interstitial H near the monoclinic HfO₂(001)/amorphous SiO₂ interface, 2.3 Å into the monoclinic HfO2 from interface 2, bonded to 1 O at charge +1, bonded to 2 Hf at charge -1; TASK (remark: one site in one model; shallow levels aren't counted; its depth differs with its charge); stable charge state with the Fermi level at the VBM of monoclinic HfO₂: 1 e; lowest-energy charge state with EF at the CBM of monoclinic HfO₂: -1 e